Computed values

formula	case	theory	remark	result
O vacancy near the SiO₂/4H-SiC(11-20) interface	0.0 Å into the amorphous SiO2 from interface 1, total charge 0, reaction: Si-Si + H2O → Si-OH + H-Si	HSE	one path at one site in one model; an end point may not be fully relaxed; may include a change elsewhere in the stack; the path dips below its start; not checked against measurements	energy of the initial state relative to the neutral site alone and H2O in the gas 0.52 eV
non-defective Si–O linkage near the a-SiO₂/a-InGaZnO₄ heterointerface (model 2)	2.1 Å into the amorphous SiO2 from interface 1, total charge 0, reaction: Si-O + H2O → Si-OH + H-O	RPBE	one path at one site in one model; may include a change elsewhere in the stack; not checked against measurements	energy of the initial state relative to the neutral site alone and H2O in the gas 0.60 eV; energy of the transition state relative to the neutral site alone and H2O in the gas 2.07 eV; energy of the final state relative to the neutral site alone and H2O in the gas 1.05 eV
O vacancy near the interface of SiO₂ on a Si₀.₇₅Ge₀.₂₅(001) layer strained to the Si lattice	0.1 Å into the amorphous SiO2 from interface 1, total charge 0, reaction: Si-Si + H2O → Si-OH + H-Si	HSE	one path at one site in one model; not checked against measurements	energy of the initial state relative to the neutral site alone and H2O in the gas 0.35 eV; energy of the transition state relative to the neutral site alone and H2O in the gas 1.85 eV; energy of the final state relative to the neutral site alone and H2O in the gas -0.83 eV
normal Si-Si bond in the near-interface region of SiO₂ on (001)-oriented Si (model 3)	1.6 Å into the Si from interface 1, total charge 0, reaction: Si-Si + H2O → Si-OH + H-Si	HSE	one path at one site in one model; may include a change elsewhere in the stack; not checked against measurements	energy of the initial state relative to the neutral site alone and H2O in the gas 0.24 eV; energy of the transition state relative to the neutral site alone and H2O in the gas 3.20 eV; energy of the final state relative to the neutral site alone and H2O in the gas -0.05 eV
an O vacancy near the interface of Si4O5N2 on Si(001)	1.9 Å into the amorphous Si4O5N2 from interface 1, total charge 0, reaction: among the atoms of Si-Si + H2O, a step that breaks Si-Si and O-H and forms Si-H and Si-H	HSE	one path at one site in one model; not checked against measurements	energy of the initial state relative to the neutral site alone and H2O in the gas 0.79 eV; energy of the final state relative to the neutral site alone and H2O in the gas 1.08 eV
regular Si–O bond near the interface between amorphous SiO₂ and amorphous HfO₂ on top of it	1.3 Å into the amorphous SiO2 from interface 1, total charge 0, reaction: Si-O + H2O → Si-OH + H-O	r²SCAN+rVV10	one path at one site in one model; not checked against measurements	energy of the initial state relative to the neutral site alone and H2O in the gas -0.59 eV; energy of the transition state relative to the neutral site alone and H2O in the gas 2.92 eV; energy of the final state relative to the neutral site alone and H2O in the gas 1.96 eV
O vacancy near the interface of HfO₂/SiO₂ on Si(001)	0.3 Å into the Si from interface 1, the upper (001) face of Si against SiO2, total charge 0, reaction: Si-Si + H2O → Si-OH + H-Si	HISS	one path at one site in one model; not checked against measurements	energy of the initial state relative to the neutral site alone and H2O in the gas -1.57 eV; energy of the transition state relative to the neutral site alone and H2O in the gas 1.97 eV; energy of the final state relative to the neutral site alone and H2O in the gas 0.12 eV